Simulation summary

Q: What does DFT-r2SCAN give for the (21-30) face of Hf5Sn3B (P6_3/mcm, hexagonal)?
A: The work function Φ is 4.41 eV.